Simulation summary

compound	space group	case	functional	result
C54 titanium digermanide	Fddd, orthorhombic	-1% [001] uniaxial strain	WC	density of states within about 0.2 eV of the Fermi level 0.358 states/eV per atom
CaZn2Al	R-3m, rhombohedral	-	WC	density of states within about 0.2 eV of the Fermi level 0.429 states/eV per atom; mean Fermi velocity 7.198 10⁵ m/s
CoCuAl5	Cm, monoclinic	-	HISS+SOC	density of states within about 0.2 eV of the Fermi level 0.307 states/eV per atom
W3Ru	Pm-3n, cubic	-	HSE06 hybrid DFT	density of states within about 0.2 eV of the Fermi level 0.654 states/eV per atom